With r2SCAN, we obtain for AlCaPt in No. 63 a ρ_calc of 7.14 g cm⁻³, a decomposition energy ΔE_d (compound minus competing phases) of 62 meV atom⁻¹, an energy of cohesion of 4.76 eV atom⁻¹ and a D(E_F) of 0.46 per eV per atom.